Calculated properties

When the reaction PH3(g) → PH2* + H* (dissociative adsorption; PH2 goes to the Al atom and H to the Sb atom) at two bonded surface atoms (bare Al and bare Sb) on clean (110) face of AlSb (cell cross-section 1.61 nm² parallel to the surface) is calculated with ωB97M-V//r2SCAN+rVV10 (remark: r2SCAN+rVV10 missed its lab check on barriers), the forward reaction barrier from the adsorbed state is 1.66 eV, the saddle-point energy relative to the separated reactants is 0.70 eV and the reverse barrier is 0.90 eV.
When the reaction OH* + NH3 → NH2* + H2O (surface group's replacement) on OH-terminated amorphous InGaZnO4 (6.9 OH nm⁻²) (calculated in a cell of 1.16 square nanometers) is calculated with rev-vdW-DF2//r2SCAN+rVV10 (remark: not checked against measurements; a higher saddle may lie on the way; one patch of a glass that a learned potential made; the barrier may be largely the molecule's release from another site), the barrier height ΔE‡ referenced to the adsorbed reactant state is 0.77 eV, the relative energy of the TS (separated reactants = 0) is -0.16 eV, the activation barrier for the reverse reaction, starting from the adsorbed products is 0.54 eV and the overall activation energy (maximum energy increase from any state to any later state, including desorption) is 1.20 eV.
We ran r2SCAN+rVV10 on the etch step (*Si)2(*SiF)SiF + Cl2(g) → (*Si)2SiClF + *SiClF (Cl2 breaking the Si-Si dimer bond) on F-terminated Si(100)-(2×1) (one F per dimer atom) (computational cell spanning 1.18 nm² in the surface plane) (remark: this method missed its lab check on barriers; a lower path may exist; for an etchant aimed at that atom, though a free one may go elsewhere) and found that its ΔE‡ relative to the adsorbed reactants is 0.34 eV, its relative TS energy (separated reactants = 0) is 0.11 eV and its overall energy barrier (largest rise from any state to a later one) is 0.34 eV.
We ran rev-vdW-DF2//r2SCAN+rVV10 on the reaction H2O(g) → OH* + H* (dissociative adsorption; OH goes to the In atom and H to the As atom) at a threefold atom at the trench's edge and the dimer atom that it bears (bare In and bare As) on bare InAs(001)-β2(2×4) (cell cross-section 2.96 nm² parallel to the surface) (remark: r2SCAN+rVV10 missed its lab check on barriers) and found that its forward reaction barrier from the adsorbed state is 1.31 eV, its saddle-point energy relative to the separated reactants is 0.68 eV and its reverse barrier is 0.69 eV.
We ran rev-vdW-DF2//r2SCAN+rVV10 on the etch step (*O)SiF3 + HF(g) + H2O(g) → *OH + H2O(g) + SiF4(g) (HF breaking the last Si-O back bond, with H2O as the proton's relay; once the site has reacted with 2 HF) on amorphous SiO2 with 4.1 F per nm² (at the Si that starts bonded to F at 1.56, F at 1.57, F at 1.57 and O at 1.60 Å, whose 1.60 Å bond breaks, 1.45 nm² cell) (remark: r2SCAN+rVV10 missed its lab check on barriers; a higher saddle may lie on the way; one patch of a glass that a learned potential made; one site of one small amorphous model; the saddle covers only part of the step; the saddle may be that of another motion; the surface is metastable, as it has a lower form) and found that its ΔE‡ relative to the adsorbed reactants is 0.87 eV, its relative TS energy (separated reactants = 0) is -0.24 eV, its E_a,rev (from adsorbed products) is 0.58 eV and its overall activation energy (maximum energy rise from any state to any later state, desorption included) is 1.04 eV.
When the etch step *GaCl + *N + HF(g) + H2O(g) → *GaCl-F + *N-H + H2O(g), where F is shared with Ga and Ga (HF splitting its H-F bond over GaCl and N, with H2O as the proton's relay) on GaN(0001) with 0.75 ML Cl (relative to top-layer Ga) (N site with initial N–Ga bond lengths of 1.93, 1.94, 1.95 and 1.98 Å, cell area 1.05 nm²) is calculated with rev-vdW-DF2//r2SCAN+rVV10 (remark: not checked against measurements; a higher saddle may lie on the way; other bonds change too; the polar slab has an unscreened field; the saddle covers only a later part of the step), the intrinsic barrier from the adsorbed state is 1.94 eV, the transition-state energy vs. reactants at infinite separation is 0.96 eV and the overall energy barrier, desorption included (largest energy rise from any state to any later state) is 1.94 eV.
We ran rev-vdW-DF2//r2SCAN+rVV10 on the etch step (*N)SiF3 + HF(g) + HF(g) → *NH + HF(g) + SiF4(g) (HF breaking the last Si-N back bond, with a second HF as the proton's relay; once the site has reacted with 2 HF) on β-Si3N4(0001) at surface densities of 6.0 F nm⁻² and 6.0 NH nm⁻² (computational cell spanning 1.50 nm² in the surface plane) (remark: r2SCAN+rVV10 missed its lab check on barriers) and found that its ΔE‡ relative to the adsorbed reactants is 1.16 eV, its relative TS energy (separated reactants = 0) is 0.35 eV and its E_a,rev (from adsorbed products) is 1.68 eV.
We ran rev-vdW-DF2//r2SCAN+rVV10 on the reaction Ge-H* + Ta(NMe2)5 → Ge-NMe2* + TaH(NMe2)4 (ligand's swap with surface hydrogen) on Ge(100)-(2×1), with one H on each dimer atom (1.28 nm² cell) (remark: not checked against measurements; the saddle covers only part of the step) and found that its forward reaction barrier from the adsorbed state is 1.18 eV, its saddle-point energy relative to the separated reactants is 0.45 eV, its E_a,rev (from adsorbed products) is 0.63 eV and its overall activation energy, largest rise from any state to a later one, with desorption included is 1.18 eV.
We ran RPBE//r2SCAN+rVV10 on the reaction C(CH3)3* → H* + CH2C(CH3)2(g) (β-hydride elimination; the group's β H atom goes to a surface Ga atom that is two bonds from its site) at the two atoms of one dimer (Ga-C(CH3)3 and bare As) on otherwise clean GaAs(001)–c(4 × 4)-α (central dimer of the block, 1.28 nm² surface cell) (remark: not checked against measurements) and found that its reaction barrier is 1.81 eV and its E_a,rev (from adsorbed products) is 1.01 eV.
When the reaction Ge2H6(g) → GeH3* + GeH3* (dissociative adsorption; GeH3 goes to the Ge atom and GeH3 to the Sn atom) at neighbouring atoms of two dimers in one row (bare Ge and bare Sn) on otherwise H-covered Ge(001) with a (2×1) reconstruction (cell cross-section 2.56 nm² parallel to the surface) is calculated with RPBE//r2SCAN+rVV10 (remark: r2SCAN+rVV10 missed its lab check on barriers; a lower path may exist), the forward reaction barrier from the adsorbed state is 0.97 eV, the saddle-point energy relative to the separated reactants is 1.13 eV, the reverse barrier is 2.24 eV and the overall energy barrier (largest rise from any state to a later one) is 1.13 eV.
When the reaction O-H* + O-Ga(NMe2)2* → (O)2Ga(NMe2)* + HNMe2 (later ligand exchange; following O-H* + Ga(NMe2)3 → O-Ga(NMe2)2* + HNMe2; the grafted Ga is bonded to one O and one OH of the surface) on (010)-oriented β-Ga2O3 with a hydroxylated surface, 5.8 terminal and 5.8 bridge-bonded OH per nm² (cell cross-section 1.37 nm² parallel to the surface) is calculated with HSE06-D3(BJ)//r2SCAN+rVV10 (remark: r2SCAN+rVV10 missed its lab check on barriers; other bonds change too), the E_a (relative to an intermediate) is 0.42 eV, the reverse reaction barrier measured from an intermediate is 0.17 eV and the overall activation energy, largest rise from any state to a later one, with desorption included is 0.92 eV.
We ran HSE06-D3(BJ)//r2SCAN+rVV10 on the reaction Cl* + H* → HCl(g) (recombinative desorption) at the two atoms of one dimer (Ga-Cl and P-H) on otherwise clean GaP(001)-2×4, mixed-dimer model (calculated in a cell of 2.36 square nanometers) (remark: r2SCAN+rVV10 missed its lab check on barriers; no saddle was found) and found that its energy barrier is 1.71 eV.
We ran r2SCAN+rVV10 on the etch step HCl(g) → Cl (on 1 Pt) + H (on 1 O) (HCl splitting its H-Cl bond, starting over Pt and O) on Pt(111)-(2×2)-O, with O at 0.25 ML in fcc hollows (simulation cell with a 1.07 nm² cross-section parallel to the surface) (remark: not checked against measurements; its electronic state is in doubt) and found that its intrinsic barrier from the adsorbed state is 0.08 eV, its transition-state energy vs. reactants at infinite separation is -0.38 eV, its reverse barrier is 0.64 eV and its overall barrier (largest rise from any state to a later one) is 0.08 eV.
We ran r2SCAN+rVV10 on the reaction O-H* + GeF4 → O-GeF3* + HF (first ligand exchange) on hydroxylated α-Al2O3(0001) slab carrying 15.3 bridging OH groups per square nanometre (calculated in a cell of 1.37 square nanometers) (remark: this method missed its lab check on barriers) and found that its ΔE‡ from an intermediate is 0.54 eV, its relative energy of the TS (separated reactants = 0) is -1.14 eV and its reverse activation energy from an intermediate is 0.36 eV.
When the reaction Si-O + CH3OH → Si-OCH3 + H-O of one molecule with one Si-O bond in amorphous Si2N2O (at one 1.64 Å bond picked as typical, with the attacked Si bonded to 1 O and 3 N, and the leaving O to 2 Si at an angle of 114° to the bond) is calculated with r2SCAN+rVV10 (remark: barely checked against measurements; a learned potential made the glass; other bonds change too; probably about 0.2 eV too low, to judge by coupled cluster on molecules; includes the molecule's move from another atom, where it may react more easily; the attacked bond doesn't fully break; a higher saddle may lie on the way), the barrier height from the molecule's lowest-energy configuration adjacent to the bond is 1.80 eV.
When the reaction O-H* + InMe3 → O-InMe2* + CH4 (first ligand exchange) on hydroxylated (110) face of rutile SnO2 with 4.7 terminal OH and 4.7 bridging OH per nm² (cell cross-section 1.29 nm² parallel to the surface) is calculated with r2SCAN+rVV10 (remark: this method missed its lab check on barriers; other bonds change too; sensitive to the slab's thickness), the forward reaction barrier from the adsorbed state is 0.20 eV, the saddle-point energy relative to the separated reactants is -0.69 eV, the E_a,rev (from adsorbed products) is 1.72 eV and the overall activation energy, largest rise from any state to a later one, with desorption included is 0.20 eV.